r2SCAN+rVV10 predicts that polar orthorhombic (Pca21) ZrO$_2$ with Lu on 12.5% of the cation sites and Ta on 12.5% of the cation sites (stress-free, one quasi-random Zr24Lu4Ta4O64 cell, uniform polarization reversal with the polar and spacer layers swapping roles) (remark: not checked against measurements; another path to the same state is lower) has a polarisation switching barrier of 83.4 meV per formula unit. rev-vdW-DF2 gives an adlayer of atomic F on Ru/Si-terminated CsCl-type RuSi(110) (0.97 nm² cell) (remark: not checked against measurements; the surface itself rearranges; may be far too high, as forms that rebuild the surface were set aside) an E$_{form}$ per adsorbate (mean, 16.5 nm⁻², F$_2$(g) reference) of -3.24 eV. DFT-LDA predicts that silicon-substituted tetragonal ZrO$_2$ (P42/nmc) with a cation doping level of 12.5% and sequential dopant filling of adjacent cation layers parallel to (100) of the ferroelectric phase (stress-free, Zr28Si4O64 cell) (remark: the same calculation in r2SCAN+rVV10 missed its lab check; the tetragonal cell is distorted, and is tetragonal only on average) has a mean static relative permittivity at constant strain of 26.4, a lowest eigenvalue of the clamped static dielectric tensor of 19.0, a middle principal static relative permittivity at fixed strain of 29.5 and a highest principal component of the static clamped-strain permittivity of 30.8. PBE0-D3(BJ) on r2SCAN+rVV10 geometries predicts that one Xe atom in a-C:H (36 at.% H, C$_{96}$H$_{54}$) (at one cell's bottleneck, in a ring of 17 C atoms, centred 1.47 Å from the nearest atom of the undisturbed glass, closest contact Xe to H 2.27 Å) (remark: not checked against measurements; the glass is a bond-switching model) has an E$_{TS}$ − E$_{gas}$ for permeation (TS: highest point of the easiest path through the glass, gas: free-gas reference state) of 4.40 eV and a diffusion activation energy E$_D$ (maximum along the most favourable pathway through the glass, measured from the most stable site) of 3.96 eV. HSE06 ΔSCF predicts that an O atom (bonded to 2 Al at 1.73 to 1.78 Å and 1 Zn at 2.10 Å; 2.6 Å from the defect's centre; 0.2 Å into the amorphous InGaZn4O7 from the interface) at C on O's site with added H (charge -1; 1.6 Å into the amorphous InGaZn4O7 from the interface) in a stack of amorphous Al$_2$O$_3$ film on amorphous InGaZn$_4$O$_7$ (remark: atoms' shifts narrowly missed their lab check; one small model of the interface; a lower structure may be missing) has a ΔBE(O 1s) vs. the interior mean of defect-free amorphous InGaZn$_4$O$_7$ of -0.36 eV. PBE0-D3(BJ)/SMD//B3LYP-D4 with 12 explicit outer waters predicts that the aqueous equilibrium [Ce(C3H3O4)(H2O)7]²⁺ + H2O ⇌ [Ce(C3H2O4)(H2O)8]⁺ + H⁺ (ligand, in any protonation state: malonate) (remark: the same calculation in ωB97M-V/SMD missed its lab check; the method's mean absolute error on like measurements is 2.2 log units) has a pKa value at 25 °C of 2.7. transition-state theory on r2SCAN+rVV10 gives the reaction As-As + H2O → As-OH + H-As of one molecule with one As-As bond in As$_2$Se$_3$ (amorphous) (at one 2.57 Å bond picked for a low transition state and for a low product, with the attacked As bonded to 2 Se and 1 As, and the leaving As to 2 Se and 1 As at angles of 97° and 98° to the bond) (remark: not checked against measurements; a learned potential made the glass; a higher saddle may lie on the way; no tunnelling or back reaction) a base-10 logarithm of the ZPE-inclusive rate prefactor in s⁻¹ at 25 °C of 14.0, a log10 of the first-order rate constant in s⁻¹ at 400 °C for a molecule adjacent to the bond of 3.5, a log₁₀ k$_{eff}$ (effective rate per bond in s⁻¹, equilibrium with 1 bar gas, 400 °C) of -1.0, a base-10 logarithm of the ZPE-inclusive rate prefactor in s⁻¹ at 400 °C of 12.7, a log10 of the first-order rate constant in s⁻¹ at 900 °C for a molecule adjacent to the bond of 7.0 and a log₁₀ k$_{eff}$ (effective rate per bond in s⁻¹, equilibrium with 1 bar gas, 900 °C) of 1.8. ωB97M-V//r2SCAN+rVV10 predicts that the ligand transfer O* + SOCl2 → O-SOCl* + Cl*, which hands Cl to a top W atom (originally bonded to 5 O) on WO$_3$(001) (monoclinic phase, bare surface) (1.08 nm² cell) (remark: not checked against measurements; other bonds change too) has a reaction energy relative to the separated reactants of -0.46 eV. r2SCAN+rVV10 gives the reaction O-SiMe3* + OH → O-SiMe2(OH)* + Me (ligand's substitution by a radical; following O-H* + SiMe3(NMe2) → O-SiMe3* + HNMe2; the grafted Si is bonded to one O of the surface) on α-cristobalite SiO2(101) with 4.9 single silanols per nm² (1.63 nm² cell) (remark: not checked against measurements; a barrierless path may exist; other bonds change too) an activation barrier relative to an intermediate of 1.33 eV, a saddle-point energy relative to the separated reactants of -0.09 eV and an E$_b$,rev from an intermediate state of 1.99 eV. r2SCAN+rVV10 predicts that the reaction Si-O + H2O → Si-OH + H-O of one molecule with one Si-O bond in amorphous organosilicate dielectric (SiCOH) averaging 0.67 methyl groups per silicon atom (simulated as Si$_{27}$C$_{18}$O$_{45}$H$_{54}$) (at one 1.63 Å bond picked for a low transition state, with the attacked Si bonded to 4 O, and the leaving O to 2 Si at an angle of 126° to the bond, at the transition state) (remark: the glass is a bond-switching model) has a ν$_{imag}$ (rest of the glass frozen) of 821 cm-1, a separation between the Si under attack and the departing O of 1.93 angstrom, a Si–O_mol distance at the attacked Si of 1.79 angstrom, a distance between the O of the molecule and the transferred H of 1.16 angstrom and a r(leaving O···transferred H) of 1.25 angstrom. r²SCAN predicts that an O atom (bonded to 3 In; to 4 In without the defect; 2.59 Å from the defect) at interstitial H (charge -1; as a hydroxyl; nearest metals In at 2.7 Å, In at 2.9 Å, In at 2.9 Å, In at 3.0 Å and In at 3.2 Å) in a-In$_2$O$_3$ (remark: such values missed their lab check; a learned potential made the glass; the structure isn't a minimum in HSE06; it may ionize in a larger cell; metals trap two of the electrons, and in HSE06 such forms are almost never as stable as charge +1; includes a lasting rearrangement of the glass) has an oxygen-17 quadrupolar coupling C_Q of -2.21 MHz and a quadrupolar asymmetry parameter η$_Q$ of 0.55. optB88-vdW//r2SCAN+rVV10 predicts that the reaction Mo(CO)6 → MoC6O6* (in which the surface's Si-N bond parts) on amorphous Si$_3$N$_4$ bearing 4.3 fluorine atoms and 4.3 NH groups per square nanometer (1.16 nm² cell) (remark: r2SCAN+rVV10 missed its lab check on barriers; its edge-sharing tetrahedra may be unusually reactive; one patch of a glass that a learned potential made; the slab has a lower form) has a surface reaction barrier starting from the adsorbed state of 2.08 eV and an E$_{TS}$ − E(separated reactants) of 1.36 eV. RPBE on rescaled r2SCAN geometries gives the bound C–vacancy pair, with the vacancy on the Co site, in CoSi [P2$_1$3] (C next to 2 Co and 4 Si, including the vacancy's formation, C taken from diamond, removed Co referred to the pure element) (remark: not checked against measurements) an energy of solution ΔE$_{sol}$ (ZPE not included) of 4.77 eV. r2SCAN on r2SCAN+rVV10 geometries gives a surface W atom (bonded to 10 W, and to 2 O of the adsorbate; 0.1 Å above the adsorbate-free surface's top heavy atom) beside reacted RuO4 (split into Ru (on W) and 4 × O (on W)) on pristine tungsten (110) substrate (coverage 0.88 per nm²) (remark: other products may be lower) a Bader charge on W in the ground state of 0.63 e and a net Bader charge of the core-ionized tungsten atom, core-hole charge included of 0.09 e. GGA-PBEsol predicts that polar orthorhombic (Pca21) ZrO2 with Be on 3.12% of the cation sites and compensating vacancies on 1.56% of the O sites (stress-free, one quasi-random Zr31BeO63 cell, single domain, axis 1 the long one and 3 along the polarization as counted from fluorite) (remark: not checked against measurements) has a stiffness coefficient C11 of 333 GPa, a stiffness coefficient C22 of 339 GPa, a stiffness coefficient C33 of 320 GPa, a stiffness coefficient C23 of 98 GPa, a stiffness coefficient C13 of 115 GPa and a stiffness coefficient C12 of 142 GPa. rev-vdW-DF2 predicts that adsorbed SiH$_3$F on Si/Ti-terminated Ti$_5$Si$_3$(0001) (remark: this method missed its lab check; the program warned about an electronic state) has an E$_{ad}$ (negative = bound) of -2.54 eV and a formation energy relative to HF(g), SiH$_4$(g) and H$_2$(g) of -3.64 eV.